At the level of a collision-limit estimate on CCSD(T)//PBE0-D3(BJ), the gas-phase reaction VCl3I → VCl3 + I (remark: not checked against measurements; the program warned about an electronic state) shows a log10 of an upper bound on the high-pressure rate constant in s⁻¹ at 200 °C of -2.1, a log10 of an upper bound on the high-pressure rate constant in s⁻¹ at 300 °C of 1.2 and a log10 of an upper bound on the high-pressure rate constant in s⁻¹ at 400 °C of 3.4.

According to a collision-limit estimate on ωB97M(2)//PBE0-D3(BJ), the gas-phase reaction BMe2(SiH3) → BMe2 + SiH3 (remark: not checked against measurements) has a log10 of an upper bound on the high-pressure rate constant in s⁻¹ at 200 °C of -20.4, a log10 of an upper bound on the high-pressure rate constant in s⁻¹ at 300 °C of -13.6 and a log10 of an upper bound on the high-pressure rate constant in s⁻¹ at 400 °C of -8.9.

According to a collision-limit estimate on ωB97M(2)//PBE0-D3(BJ), the gas-phase reaction ZrCp(OH)3 → ZrCp(OH)2 + OH (remark: not checked against measurements) has a log10 of an upper bound on the high-pressure rate constant in s⁻¹ at 200 °C of -36.5, a log10 of an upper bound on the high-pressure rate constant in s⁻¹ at 300 °C of -27.2 and a log10 of an upper bound on the high-pressure rate constant in s⁻¹ at 400 °C of -20.6.

According to a collision-limit estimate on PBE0-D3(BJ), the gas-phase reaction Ru(C2H4)(CO)4 → Ru(CO)4 + C2H4 (remark: not checked against measurements) has a log10 of an upper bound on the high-pressure rate constant in s⁻¹ at 200 °C of 5.3 and a log10 of an upper bound on the high-pressure rate constant in s⁻¹ at 300 °C of 7.6.

At the level of a collision-limit estimate on CCSD(T)//PBE0-D3(BJ), the gas-phase reaction CoF2 → CoF + F (remark: not checked against measurements; the program warned about an electronic state; a large T1 diagnostic) shows a log10 of an upper bound on the high-pressure rate constant in s⁻¹ at 200 °C of -44.4, a log10 of an upper bound on the high-pressure rate constant in s⁻¹ at 300 °C of -33.7 and a log10 of an upper bound on the high-pressure rate constant in s⁻¹ at 400 °C of -26.3.

At the level of a collision-limit estimate on r²SCAN-D4//PBE0-D3(BJ), the gas-phase reaction TiCl3(Me-amd) → TiCl2(Me-amd) + Cl (Me-amd: N,N'-dimethylacetamidinato) (remark: not checked against measurements) shows a log10 of an upper bound on the high-pressure rate constant in s⁻¹ at 400 °C of -11.5.

At the level of a collision-limit estimate on r²SCAN-D4//PBE0-D3(BJ), the gas-phase reaction Ir(iPr-amd)(chd) → Ir(chd) + iPr-amd (chd: 1,3-cyclohexadiene, iPr-amd: N,N'-diisopropylacetamidinato) (remark: not checked against measurements) shows a log10 of an upper bound on the high-pressure rate constant in s⁻¹ at 200 °C of -30.2.

At the level of a collision-limit estimate on ωB97M-V//PBE0-D3(BJ), the gas-phase reaction [AlH2Me]2 → 2 AlH2Me (remark: not checked against measurements) shows a log10 of an upper bound on the high-pressure rate constant in s⁻¹ at 200 °C of 3.4, a log10 of an upper bound on the high-pressure rate constant in s⁻¹ at 300 °C of 6.1 and a log10 of an upper bound on the high-pressure rate constant in s⁻¹ at 400 °C of 7.9.

At the level of a collision-limit estimate on PBE0-D3(BJ), the gas-phase reaction LaCp2(SiMe3) → LaCp2 + SiMe3 (remark: not checked against measurements) shows a log10 of an upper bound on the high-pressure rate constant in s⁻¹ at 200 °C of -4.2, a log10 of an upper bound on the high-pressure rate constant in s⁻¹ at 300 °C of 0.1 and a log10 of an upper bound on the high-pressure rate constant in s⁻¹ at 400 °C of 3.1.

According to a collision-limit estimate on CCSD(T)//PBE0-D3(BJ), the gas-phase reaction SnCl3(O2CH) → SnCl3 + O2CH (remark: not checked against measurements; a large T1 diagnostic; the program warned about an electronic state) has a log10 of an upper bound on the high-pressure rate constant in s⁻¹ at 200 °C of -20.6, a log10 of an upper bound on the high-pressure rate constant in s⁻¹ at 300 °C of -13.6 and a log10 of an upper bound on the high-pressure rate constant in s⁻¹ at 400 °C of -8.7.

At the level of a collision-limit estimate on ωB97M-V//PBE0-D3(BJ), the gas-phase reaction Hf(OMe)3(SH) → Hf(OMe)3 + SH (remark: not checked against measurements) shows a log10 of an upper bound on the high-pressure rate constant in s⁻¹ at 200 °C of -26.2, a log10 of an upper bound on the high-pressure rate constant in s⁻¹ at 300 °C of -18.4 and a log10 of an upper bound on the high-pressure rate constant in s⁻¹ at 400 °C of -12.9.

At the level of a collision-limit estimate on r²SCAN-D4//PBE0-D3(BJ), the gas-phase reaction AlMe2(SiCl3) → AlMe2 + SiCl3 (remark: not checked against measurements) shows a log10 of an upper bound on the high-pressure rate constant in s⁻¹ at 200 °C of -12.7, a log10 of an upper bound on the high-pressure rate constant in s⁻¹ at 300 °C of -7.2 and a log10 of an upper bound on the high-pressure rate constant in s⁻¹ at 400 °C of -3.4.

At the level of a collision-limit estimate on CCSD(T)//PBE0-D3(BJ), the gas-phase reaction TiCpH3 → TiCpH2 + H (remark: not checked against measurements) shows a log10 of an upper bound on the high-pressure rate constant in s⁻¹ at 200 °C of -10.3, a log10 of an upper bound on the high-pressure rate constant in s⁻¹ at 300 °C of -5.6 and a log10 of an upper bound on the high-pressure rate constant in s⁻¹ at 400 °C of -2.2.

According to a collision-limit estimate on CCSD(T)//PBE0-D3(BJ), the gas-phase reaction Ru(CO)4(PH3) → Ru(CO)4 + PH3 (remark: not checked against measurements) has a log10 of an upper bound on the high-pressure rate constant in s⁻¹ at 200 °C of 4.8, a log10 of an upper bound on the high-pressure rate constant in s⁻¹ at 300 °C of 7.1 and a log10 of an upper bound on the high-pressure rate constant in s⁻¹ at 400 °C of 8.7.